Computed values

Within r2SCAN+rVV10, the reaction [C5H4N]* + Ru(PhEt)(Et-chd) → [C5H4N]Ru(PhEt)* + Et-chd (Ru(PhEt)(Et-chd) = (1-ethyl-1,4-cyclohexadiene)(ethylbenzene)ruthenium) at a full inhibitor layer of pyridine (bound by pyridine → C5H4N* + ½ H2; 4.5 per nm²) on clean (100) surface of TiN (cell footprint 1.78 nm²) (remark: not checked against measurements; from a constrained structure, not a true saddle) is found to have a saddle-point energy relative to the isolated reactants of 5.53 eV.

An O atom (bonded to 2 In and 1 Ga at 1.91 to 2.10 Å) in amorphous In-Ga-Zn oxide (In:Ga:Zn = 3:1:2) (defect-free, quenched sample 4) was studied in LAK on r2SCAN geometries (remark: such values missed their lab check; a learned potential made the glass), where its C_Q(¹⁷O) equals 4.74 MHz.